Compound; Space group; Method; Remark; Result
Hf3BeBN2; #160; DFT (r2SCAN); -; volume 11 Å³ per atom
Nb2VO4; #58; r²SCAN+U; -; "density 6.19 g/cm³; energy above competing phases -22 meV/atom"
NdCrB4; #65; DFT (r2SCAN); 4f moments left out; "largest atomic moment 1.85 μB; magnetisation 0.00 T; size of the spin polarisation at Fermi level 0.00 %; lead of parallel spins over the best other order -269 meV per magnetic atom"
RbCrV3O8; Cm; r²SCAN+U; the magnetic order is undecided; net moment 0.5 μB per atom